Q: What does PBEsol give for Bi4In4K3 (C2/m, monoclinic)?
A: The room-temperature resistivity is 191.2 μΩ·cm.

Q: What does r2SCAN give for MoNb2B2 (P4/mbm, tetragonal)?
A: The shear modulus G is 197 GPa and the Young's modulus (Y) is 476 GPa.

Q: What does r2SCAN give for Sn3Ti2O10 (P2_1, monoclinic)?
A: The magnetic moment is 0.00 μB per atom.

Q: What does Boltzmann equation in r²SCAN+U give for triclinic FeVO4 (P-1) (remark: without scattering by spins)?
A: The ratio of maximum to minimum directional lattice thermal conductivity at room temperature from the Boltzmann transport equation with r2SCAN+U is 1.16, the smallest principal value of the r2SCAN+U lattice thermal conductivity tensor at room temperature is 3.21 W/m·K and the average lattice thermal conductivity at room temperature from the Boltzmann transport equation with r2SCAN+U is 3.47 W/m·K.

Task: estimate the PBEsol result for Ti4SiN2 (Cmcm, orthorhombic).
Answer: shear modulus G 117 GPa and Young's modulus (Y) 295 GPa

Task: estimate the derived from AMSET without the carriers' screening of phonons (r²SCAN's bands fitted to HSE06's, with spin-orbit coupling), and from the phonons' Boltzmann equation (r²SCAN+rVV10) result for zinc(II) selenide (P6_222, hexagonal).
Answer: figure of merit zT at 600 K and optimal electron doping, with κl scaled from its 300 K value 0.085

Q: What does AMSET without the carriers' screening of phonons (r²SCAN's bands fitted to HSE06's, with spin-orbit coupling) give for GaCdSbTe (R3m, rhombohedral)?
A: The n-type Seebeck coefficient S (10¹⁹ cm⁻³, 600 K, AMSET) is -84 μV K⁻¹, the Fröhlich scattering rate for electrons in the pristine material at 600 K is 13.4 per ps, the fraction of electron scattering due to polar phonons in the pure crystal at 600 K is 90 % and the n-type electrical conductivity from AMSET at a carrier density of 10¹⁹ cm⁻³ and T = 600 K is 996 S/cm.

Q: What does HSE06 give for HgIn4P4S (R3m)?
A: The calculated bandgap is 1.13 eV.

Q: What does an optimally tuned hybrid (PBE-based) give for thenardite-type silver(I) sulfate?
A: The SR exact-exchange weight from optimal tuning is 42.9 % and the spatial spread of the Wannier orbital on which the hybrid functional is tuned is 0.82 Å².

Q: What does r2SCAN give for Ir3Fe13 (P4/mmm, tetragonal)?
A: The largest atomic magnetic moment is 2.99 μB, the net magnetization is 2.27 T, the abs((N_↑ − N_↓)/(N_↑ + N_↓)) at EF is 19 % and the FM stabilisation energy against the most favourable competing order is 111 meV per magnetic atom.

Task: estimate the ensemble Monte Carlo (on r²SCAN's valleys corrected by HSE06) result for cadmium diarsenide (I4_122, tetragonal) (remark: with couplings borrowed from higher states).
Answer: drop in electron drift velocity from its peak to its value at twice the peak field 19 %, peak electron drift velocity 1.03 10⁷ cm/s, field strength at which the electron drift velocity rises to 90% of its maximum 11 kV/cm, electron mobility parallel to the electric field (Monte Carlo) 960 cm2/V·s and average electron velocity over the first 50 nm at 100 kV/cm 3.30 10⁷ cm/s

Task: estimate the r²SCAN+DMFT at 600 K result for VLuO3 (Pnma, orthorhombic) (double counting: following, kelvin: 600).
Answer: magnetic-ion contribution to the states at the poorer edge of the DMFT gap (0 if there is no gap or a wide band sets it) 84 %

Task: estimate the HSE06 result for calcium cyanamide (R-3m, rhombohedral).
Answer: magnetic moment 0.00 μB per atom

Q: What does r2SCAN give for Mo4W2Nb3 (P-3m1, trigonal)?
A: The bulk elastic modulus is 251 GPa.

Task: estimate the r²SCAN+rVV10 result for AlMg2AgTe4 (I-42m, tetragonal).
Answer: calculated Kane parameter Ep for the transition across the lowest direct bandgap 3.35 eV

Q: What does r²SCAN+rVV10, from the elastic constants give for Rb2SnAs2 (Ibam)?
A: The compressional wave speed in the polycrystal is 2.75 km s⁻¹, the S-wave velocity VS of the polycrystalline aggregate is 1.33 km s⁻¹ and the Debye temperature (TD) derived from the elastic tensor is 129 K.

Task: estimate the r2SCAN result for Mn6SmGe6 (P6/mmm, hexagonal).
Answer: bulk elastic modulus 128 GPa

Q: What does TASK give for Na2SrO2 (P-3m1)?
A: The TASK-calculated energy separation between the lowest direct gap and the fundamental gap is 0.02 eV.

Task: estimate the r²SCAN+rVV10 result for Ag2GeTe2S (Cmc2_1, orthorhombic).
Answer: calculated bandgap 0.22 eV

Q: What does Kwant, on bands from HSE06 with spin-orbit coupling give for ZnInAsSe (Pmn21) (plane: (1 0 0), donors: 5, acceptors: 5, bias: 0.3, permittivity: 19.1) (remark: with a chosen permittivity of 19.1)?
A: The reverse tunneling current at VR = 0.3 V is 5.22 log₁₀ of A/cm², the zero-bias specific tunnel resistance is -5.1 log₁₀ of Ω cm² and the J_peak (forward tunnelling) is 3.5 log₁₀ of A/cm².

Task: estimate the r2SCAN result for the (10-10) surface of Hf5Sn3C (P63/mcm).
Answer: work function φ 4.30 eV

Q: What does r²SCAN+rVV10 give for Ga4Ru3Ni (Im-3m, cubic)?
A: The bulk elastic modulus is 223 GPa.

Task: estimate the r²SCAN+rVV10 result for InMnCuSe3 (P-4, tetragonal).
Answer: magnetic moment 0.00 μB per atom

Q: What does PBEsol give for Sc2Ni12P7 (P-6)?
A: The formation energy per atom is -0.85 eV/atom.

Task: estimate the r²SCAN+rVV10 result for the GaMg2AgTe4(110) surface (Pmn2_1, orthorhombic).
Answer: surface energy σ 0.37 J/m2

Q: What does r2SCAN give for VMnO4 (Imma, orthorhombic)?
A: The magnetic moment is 0.00 μB per atom.

Q: What does r2SCAN give for the SnInO2(10-11) surface (R-3m, rhombohedral)?
A: The surface energy σ is 0.66 J/m2.

Task: estimate the r2SCAN result for the Ga8Ag3Na3(011) surface (Immm, orthorhombic).
Answer: surface energy σ 0.68 J/m2

Q: What does r²SCAN+rVV10 give for 2H-molybdenum diselenide?
A: The volumetric mass density is 6.72 g/cm³, the decomposition energy (negative if stable) is 6 meV per atom and the atomization energy per atom is 4.55 eV/atom.
In experiments on it, the density is 6.9 g/cm³ (2H) and the cohesive energy is 4.55 eV per atom (heats of formation).

Task: estimate the HSE06+D3 result for Sb2Te3 (Pnma).
Answer: calculated bandgap 0.63 eV
Experiment gives Sb2Te3 (phase not stated) a band gap of 0.3 eV (thermal gap, slowly crystallized samples; zero gap also reported).

Task: estimate the r²SCAN+rVV10 result for Cs3SnTe3 (C2/c).
Answer: bulk elastic modulus 13 GPa

Q: What does r2SCAN give for Ti3TaC4 (Pm-3m)?
A: The calculated bandgap is 0.00 eV.